With HSE06, we obtain for tetragonal ZrTaW2Ge2 [P4mm, no. 99] a lowest zone-center optical phonon frequency (negative if imaginary) of 86.06 cm^-1.
Calculations on cubic ScRhNiCd [F-43m, no. 216] with r2SCAN yield a lowest zone-center optical phonon frequency (negative if imaginary) of 145.4 cm^-1.
With rVV10, we obtain for monoclinic PdSe2 [P2_1/c, no. 14] a lowest zone-center optical phonon frequency (negative if imaginary) of 61.96 cm^-1.
Calculations on cubic TiNb3C4 [Pm-3m, no. 221] with LDA yield a lowest zone-center optical phonon frequency (negative if imaginary) of 222.0 cm^-1.
Calculations on tetragonal HfGeSe4 [I4_1/a, no. 88] (+2.4% uniaxial strain along [100]) with SevenNet-0 (machine-learned potential) yield a lowest zone-center optical phonon frequency (negative if imaginary) of 56.14 cm^-1.
Calculations on monoclinic Bi2Te2O7 [C2/m, no. 12] with MACE-MPA-0 (machine-learned potential) yield a lowest zone-center optical phonon frequency (negative if imaginary) of -75.06 cm^-1.
With r2SCAN, we obtain for PbTi2SnO6 [Amm2] (+2.4% biaxial strain in the (001) plane) a lowest zone-center optical phonon frequency (negative if imaginary) of 58.62 cm^-1, an average electronic part of the relative permittivity of 6.102 and an isotropically averaged refractive index n(λ → ∞) of 2.470.
With LDA, we obtain for cubic NiSn2 [Fm-3m, no. 225] a lowest zone-center optical phonon frequency (negative if imaginary) of 149.3 cm^-1.
With HSE06, we obtain for tetragonal Zr4HfRu [P4/mmm, no. 123] a lowest zone-center optical phonon frequency (negative if imaginary) of 66.76 cm^-1.
Calculations on trigonal Mg2Zn6S5Se3 [P3m1, no. 156] with r2SCAN yield a lowest zone-center optical phonon frequency (negative if imaginary) of 26.07 cm^-1, an orientation-averaged phonon thermal conductivity at room temperature of 11.41 W/m·K, a lattice thermal conductivity κ⊥ (normal to c) at room temperature of 13.28 W/m·K, a c-axis κ_lat at room temperature of 7.652 W/m·K and an average lattice thermal conductivity of the isotopically pure crystal at room temperature of 11.96 W/m·K.
Calculations on tetragonal CsRb2TeF [P4/mmm, no. 123] with PBEsol yield a lowest zone-center optical phonon frequency (negative if imaginary) of 37.93 cm^-1, an average electronic part of the relative permittivity of 3.993 and an isotropically averaged refractive index n(λ → ∞) of 1.998.
With PBEsol, we obtain for trigonal Ta2CN [P3m1, no. 156] (-1% biaxial strain in the (0001) plane) a lowest zone-center optical phonon frequency (negative if imaginary) of 76.96 cm^-1.
With r2SCAN, we obtain for orthorhombic Ti2P2TeSe [Imm2, no. 44] (on the lattice of Zr2P2TeSe) a lowest zone-center optical phonon frequency (negative if imaginary) of 105.2 cm^-1.
With HISS, we obtain for tetragonal NaAlO2 [I-42d, no. 122] a lowest zone-center optical phonon frequency (negative if imaginary) of 145.6 cm^-1.
With PET-OMat-S (machine-learned potential), we obtain for NiPt2Au9 [C2/m] (+3% biaxial strain in the (001) plane) a lowest zone-center optical phonon frequency (negative if imaginary) of 43.00 cm^-1.
With PBEsol, we obtain for NaLiSeO4 [F-43m] a lowest zone-center optical phonon frequency (negative if imaginary) of -147.5 cm^-1, an average electronic part of the relative permittivity of 2.176, an isotropically averaged refractive index n(λ → ∞) of 1.475 and a refractive index difference ne − no of 0.000.
With PBEsol, we obtain for orthorhombic Ta2VCN2 [Ama2, no. 40] a lowest zone-center optical phonon frequency (negative if imaginary) of 131.3 cm^-1, an electron-phonon mass enhancement parameter λ of 0.351 and a conduction-electron mean free path at room temperature of 7.022 nm.
With PET-OMAD-S (machine-learned potential), we obtain for In7N3As3Sb [Imm2] (-2.4% uniaxial strain along [001]) a lowest zone-center optical phonon frequency (negative if imaginary) of 29.60 cm^-1.
With r2SCAN, we obtain for tetragonal Ga3PSb2 [I-4m2, no. 119] (at 1 GPa) a lowest zone-center optical phonon frequency (negative if imaginary) of 67.18 cm^-1, an orientation-averaged phonon thermal conductivity at room temperature of 20.84 W/m·K, a lattice thermal conductivity κ⊥ (normal to c) at room temperature of 22.69 W/m·K and an average lattice thermal conductivity of the isotopically pure crystal at room temperature of 21.36 W/m·K.
With PBEsol, we obtain for orthorhombic Sn2GePb5 [Cmm2, no. 35] (+3% biaxial strain in the (001) plane, other dimensions held) a lowest zone-center optical phonon frequency (negative if imaginary) of 11.95 cm^-1.
Calculations on CdIn2SnN4 [I-42m] (on the lattice of CdIn2GeN4) with PBEsol yield a lowest zone-center optical phonon frequency (negative if imaginary) of 101.5 cm^-1.
Calculations on tetragonal Y3FeZn2 [P4/mmm, no. 123] with PBEsol yield a lowest zone-center optical phonon frequency (negative if imaginary) of 68.36 cm^-1.
With PBEsol, we obtain for rhombohedral RbIrS2 [R-3m, no. 166] a lowest zone-center optical phonon frequency (negative if imaginary) of 79.47 cm^-1.
Calculations on ε1-Cu3Ge (+1% biaxial strain in the (010) plane) with PBEsol yield a lowest zone-center optical phonon frequency (negative if imaginary) of 100.8 cm^-1.
Calculations on monoclinic SiTeS4 [P2/m, no. 10] with PET-MAD-S 1.6+D3(BJ) (machine-learned potential) yield a lowest zone-center optical phonon frequency (negative if imaginary) of 115.9 cm^-1.
Calculations on rhombohedral Na2AuF [R-3m, no. 166] with HSE06 yield a lowest zone-center optical phonon frequency (negative if imaginary) of 54.46 cm^-1.
With r2SCAN, we obtain for monoclinic Ni3Sn4 [C2/m, no. 12] (at 5 GPa) a lowest zone-center optical phonon frequency (negative if imaginary) of 102.1 cm^-1.
With r2SCAN, we obtain for alpha-GeTe [R3m] (+1% uniaxial strain along [1-100], other dimensions held) a lowest zone-center optical phonon frequency (negative if imaginary) of 101.2 cm^-1.
With HSE06, we obtain for TaMoRu4Pt2 [I4/mmm] a lowest zone-center optical phonon frequency (negative if imaginary) of -86.72 cm^-1.
Calculations on rhombohedral Ba2BiSbO6 [R-3, no. 148] (at 2 GPa) with r2SCAN yield a lowest zone-center optical phonon frequency (negative if imaginary) of 25.97 cm^-1, an average electronic part of the relative permittivity of 4.882, an isotropically averaged refractive index n(λ → ∞) of 2.210 and a refractive index difference ne − no of -0.033.
With PBEsol, we obtain for trigonal AgAlS2 [P3m1, no. 156] a lowest zone-center optical phonon frequency (negative if imaginary) of 46.54 cm^-1, an average electronic part of the relative permittivity of 8.078, an isotropically averaged refractive index n(λ → ∞) of 2.842 and a refractive index difference ne − no of 0.188. Experimentally, AgAlS2 (chalcopyrite, I-42d) has a refractive index of 2.3.
With r2SCAN, we obtain for trigonal ordered AlP0.5As0.5 [P3m1, no. 156] (at 0.5 GPa) a lowest zone-center optical phonon frequency (negative if imaginary) of 93.67 cm^-1, an orientation-averaged phonon thermal conductivity at room temperature of 61.27 W/m·K, a lattice thermal conductivity κ⊥ (normal to c) at room temperature of 68.17 W/m·K, a c-axis κ_lat at room temperature of 47.47 W/m·K and an average lattice thermal conductivity of the isotopically pure crystal at room temperature of 61.27 W/m·K.